We ran r2SCAN on Hg2Zn5Cd3S2Te8 (P1) and found that its mass density is 6.041 g/cm^3, its nearest-neighbor distance averaged over all atoms is 2.561 Å, its lattice constant a is 6.193 Å, its b-axis lattice constant is 9.763 Å, its unit-cell parameter c is 9.776 Å and its mean interatomic distance between zinc and its 4 nearest neighbouring atoms is 2.587 Å. When Mg4BC (P3m1) is calculated with r2SCAN, the mass density is 2.259 g/cm^3, the nearest-neighbor distance averaged over all atoms is 2.392 Å, the lattice constant a is 2.941 Å, the unit-cell parameter c is 11.78 Å, the mean interatomic distance between boron and its 3 nearest neighbouring atoms is 1.698 Å and the mean interatomic distance between carbon and its 3 nearest neighbouring atoms is 1.698 Å. When KNa7O4 (P3m1) is calculated with PBEsol, the mass density is 1.891 g/cm^3, the nearest-neighbor distance averaged over all atoms is 2.308 Å, the lattice constant a is 7.371 Å, the mean interatomic distance between sodium and its 3 nearest neighbouring atoms is 2.292 Å and the mean interatomic distance between potassium and its 3 nearest neighbouring atoms is 2.593 Å. We ran r2SCAN on CsTlTaCl6 (P3m1) and found that its mass density is 4.625 g/cm^3, its nearest-neighbor distance averaged over all atoms is 2.628 Å, its lattice constant a is 7.110 Å, its unit-cell parameter c is 5.995 Å, its mean interatomic distance between cesium and its 12 nearest neighbouring atoms is 3.622 Å and its mean interatomic distance between thallium and its 12 nearest neighbouring atoms is 3.623 Å. We ran r2SCAN on Mg2Co3O8 (C2/m) and found that its mass density is 4.691 g/cm^3, its nearest-neighbor distance averaged over all atoms is 1.872 Å, its lattice constant a is 10.00 Å, its b-axis lattice constant is 5.593 Å, its unit-cell parameter c is 4.749 Å and its lattice parameter β (conventional cell) is 109.6 degrees. When Co3Ni3In2 (Fmmm) is calculated with PBEsol, the mass density is 9.635 g/cm^3, the nearest-neighbor distance averaged over all atoms is 2.577 Å, the lattice constant a is 7.274 Å, the b-axis lattice constant is 7.302 Å, the unit-cell parameter c is 7.561 Å and the mean interatomic distance between nickel and its 12 nearest neighbouring atoms is 2.609 Å. We ran r2SCAN+D3(BJ) on Y6S3Te2Se4 (P1) and found that its mass density is 4.616 g/cm^3, its nearest-neighbor distance averaged over all atoms is 2.762 Å, its lattice constant a is 7.186 Å, its b-axis lattice constant is 7.188 Å, its unit-cell parameter c is 9.949 Å and its mean interatomic distance between selenium and its 3 nearest neighbouring atoms is 2.893 Å. When In5CP2N2 (C2/m) is calculated with PBEsol, the mass density is 7.054 g/cm^3, the nearest-neighbor distance averaged over all atoms is 2.348 Å, the lattice constant a is 11.12 Å, the b-axis lattice constant is 5.095 Å, the unit-cell parameter c is 7.847 Å and the lattice parameter β (conventional cell) is 134.3 degrees. When CaCd3O2S2 (Pmm2) is calculated with HSE06, the mass density is 5.479 g/cm^3, the nearest-neighbor distance averaged over all atoms is 2.292 Å, the lattice constant a is 3.840 Å, the b-axis lattice constant is 4.577 Å, the unit-cell parameter c is 8.163 Å and the mean nearest-neighbour distance of Ca is 2.295 Å. We ran r2SCAN on W2CoRh (P1) and found that its mass density is 15.95 g/cm^3, its nearest-neighbor distance averaged over all atoms is 2.604 Å, its lattice constant a is 5.128 Å, its b-axis lattice constant is 5.431 Å, its unit-cell parameter c is 6.909 Å and its mean interatomic distance between cobalt and its 12 nearest neighbouring atoms is 2.678 Å. When BiSbO4 (I41/a) is calculated with r2SCAN, the mass density is 8.019 g/cm^3, the nearest-neighbor distance averaged over all atoms is 1.986 Å, the lattice constant a is 5.334 Å, the unit-cell parameter c is 11.49 Å and the mean interatomic distance between antimony and its 4 nearest neighbouring atoms is 1.900 Å. We ran r2SCAN on Be2Si2AsP3 (Pm) and found that its mass density is 2.915 g/cm^3, its nearest-neighbor distance averaged over all atoms is 2.200 Å, its lattice constant a is 5.150 Å, its b-axis lattice constant is 3.663 Å, its unit-cell parameter c is 7.310 Å and its lattice parameter β (conventional cell) is 90.03 degrees. When Li6Be3Si2Ge (Imm2) is calculated with PBEsol, the mass density is 2.289 g/cm^3, the nearest-neighbor distance averaged over all atoms is 2.479 Å, the lattice constant a is 4.073 Å, the b-axis lattice constant is 12.22 Å, the unit-cell parameter c is 5.758 Å and the mean interatomic distance between silicon and its 8 nearest neighbouring atoms is 2.486 Å. When Fe4Pd2Pt3 (Fmm2) is calculated with r2SCAN, the mass density is 13.39 g/cm^3. When Nb3Se (Pm-3n) is calculated with r2SCAN, the mass density is 8.770 g/cm^3, the nearest-neighbor distance averaged over all atoms is 2.644 Å, the lattice constant a is 5.136 Å and the mean interatomic distance between selenium and its 12 nearest neighbouring atoms is 2.871 Å. When HfGeO4 (I41/amd) is calculated with HSE06, the mass density is 7.605 g/cm^3, the nearest-neighbor distance averaged over all atoms is 1.798 Å, the lattice constant a is 6.645 Å, the unit-cell parameter c is 6.233 Å and the mean interatomic distance between germanium and its 4 nearest neighbouring atoms is 1.737 Å. When Ga2Al10AsP7Sb4 (Cm) is calculated with PBEsol, the mass density is 3.521 g/cm^3, the nearest-neighbor distance averaged over all atoms is 2.437 Å, the lattice constant a is 40.51 Å, the b-axis lattice constant is 4.039 Å, the unit-cell parameter c is 6.952 Å and the lattice parameter β (conventional cell) is 99.86 degrees. We ran PBEsol on Fe9Se7S (F-43m) (remark: doubtful) and found that its mass density is 6.745 g/cm^3, its nearest-neighbor distance averaged over all atoms is 2.288 Å, its lattice constant a is 10.23 Å, its mean interatomic distance between selenium and its 4 nearest neighbouring atoms is 2.336 Å and its mean interatomic distance between sulfur and its 4 nearest neighbouring atoms is 2.210 Å. When CoNi5Al9 (R3) is calculated with r2SCAN, the mass density is 4.895 g/cm^3, the nearest-neighbor distance averaged over all atoms is 2.413 Å, the lattice constant a is 6.922 Å, the unit-cell parameter c is 14.60 Å, the mean interatomic distance between cobalt and its 11 nearest neighbouring atoms is 2.512 Å and the mean interatomic distance between nickel and its 11 nearest neighbouring atoms is 2.529 Å. When V3Nb2Cr2 (C2/m) is calculated with r2SCAN, the mass density is 7.473 g/cm^3, the nearest-neighbor distance averaged over all atoms is 2.546 Å, the lattice constant a is 9.455 Å, the b-axis lattice constant is 3.016 Å, the unit-cell parameter c is 6.990 Å and the lattice parameter β (conventional cell) is 99.26 degrees. When SnPtTeS3 (P1) is calculated with rev-vdW-DF2, the mass density is 6.461 g/cm^3, the nearest-neighbor distance averaged over all atoms is 2.483 Å, the mean interatomic distance between tellurium and its 3 nearest neighbouring atoms is 2.728 Å and the mean interatomic distance between sulfur and its 3 nearest neighbouring atoms is 2.540 Å. When NiIn6 (P4/mmm) is calculated with r2SCAN, the mass density is 7.613 g/cm^3 and the mean interatomic distance between nickel and its 8 nearest neighbouring atoms is 2.712 Å. When MgZnPt6 (Fm-3m) is calculated with r2SCAN, the mass density is 17.48 g/cm^3, the nearest-neighbor distance averaged over all atoms is 2.766 Å, the lattice constant a is 7.823 Å, the mean interatomic distance between magnesium and its 12 nearest neighbouring atoms is 2.766 Å and the mean interatomic distance between zinc and its 12 nearest neighbouring atoms is 2.766 Å. We ran HSE06 on Cs4Sn2Br3ClI4 (C2/m) and found that its mass density is 3.950 g/cm^3, its nearest-neighbor distance averaged over all atoms is 3.244 Å, its lattice constant a is 8.205 Å, its b-axis lattice constant is 19.39 Å, its unit-cell parameter c is 8.205 Å and its lattice parameter β (conventional cell) is 91.23 degrees. We ran r2SCAN on In4Al5Ga3P6As6 (P1) and found that its mass density is 4.276 g/cm^3, its nearest-neighbor distance averaged over all atoms is 2.437 Å, its lattice constant a is 7.753 Å, its b-axis lattice constant is 7.754 Å, its unit-cell parameter c is 10.68 Å and its mean interatomic distance between gallium and its 4 nearest neighbouring atoms is 2.440 Å. When Lu3Ni2PdPb3 (P-62m) is calculated with r2SCAN, the mass density is 12.26 g/cm^3, the nearest-neighbor distance averaged over all atoms is 2.813 Å, the lattice constant a is 7.423 Å, the unit-cell parameter c is 3.890 Å, the mean interatomic distance between nickel and its 9 nearest neighbouring atoms is 2.893 Å and the mean interatomic distance between palladium and its 9 nearest neighbouring atoms is 2.879 Å. We ran PBEsol on Na4Se3S (P3m1) and found that its mass density is 3.138 g/cm^3, its nearest-neighbor distance averaged over all atoms is 2.664 Å, its lattice constant a is 4.604 Å, its unit-cell parameter c is 10.40 Å, its mean nearest-neighbour distance of Se is 2.407 Å and its mean nearest-neighbour distance of S is 2.313 Å. We ran r2SCAN on Mg2SnGe3O6 (Cm) and found that its mass density is 4.446 g/cm^3, its nearest-neighbor distance averaged over all atoms is 2.018 Å, its lattice constant a is 9.293 Å, its b-axis lattice constant is 5.234 Å, its unit-cell parameter c is 7.937 Å and its lattice parameter β (conventional cell) is 111.4 degrees. We ran HSE06 on Sr3Sn2GeF18 (R32) and found that its mass density is 3.750 g/cm^3, its nearest-neighbor distance averaged over all atoms is 1.980 Å, its lattice constant a is 9.479 Å, its unit-cell parameter c is 15.62 Å, its mean interatomic distance between tin and its 6 nearest neighbouring atoms is 1.973 Å and its mean interatomic distance between germanium and its 6 nearest neighbouring atoms is 1.808 Å. We ran r2SCAN on NiIrCu12 (P-1) and found that its mass density is 10.35 g/cm^3, its nearest-neighbor distance averaged over all atoms is 2.517 Å, its lattice constant a is 4.393 Å, its b-axis lattice constant is 5.091 Å, its unit-cell parameter c is 8.030 Å and its mean interatomic distance between nickel and its 12 nearest neighbouring atoms is 2.542 Å. When Al2SbP (I-42d) is calculated with HSE06, the mass density is 3.328 g/cm^3, the nearest-neighbor distance averaged over all atoms is 2.453 Å, the lattice constant a is 10.00 Å, the unit-cell parameter c is 8.249 Å, the mean interatomic distance between phosphorus and its 4 nearest neighbouring atoms is 2.428 Å and the mean interatomic distance between antimony and its 4 nearest neighbouring atoms is 2.618 Å. When Y2Mn3FeGe4 (C222) is calculated with PBEsol, the mass density is 7.167 g/cm^3, the nearest-neighbor distance averaged over all atoms is 2.509 Å, the lattice constant a is 5.468 Å, the b-axis lattice constant is 10.68 Å, the unit-cell parameter c is 5.467 Å and the mean interatomic distance between manganese and its 4 nearest neighbouring atoms is 2.386 Å.